First-principles data

We ran r2SCAN meta-GGA on NiMgGe₃ [Cmmm] and found that its abs. cross section per particle volume (small sphere in water, 400–700 nm) is 14 μm²/μm³ and its abs. cross section per particle volume (small sphere in water, 700–1350 nm) is 4.9 μm²/μm³.

We ran r2SCAN meta-GGA on Pt₃ScSr₂As₄ [P-4m2] and found that its abs. cross section per particle volume (small sphere in water, 400–700 nm) is 15 μm²/μm³ and its abs. cross section per particle volume (small sphere in water, 700–1350 nm) is 9.7 μm²/μm³.